First-principles data

α-SnO (P4/nmm)
functional: DFT (r2SCAN)
remark: doubtful: it includes the strain energy of another functional's geometry
E_form: -1.36 eV per atom
experiment: formation enthalpy -285.8 kJ/mol (298 K)

Rb7CsO4 (P-43m)
functional: DFT-PBEsol
E_form: -0.99 eV per atom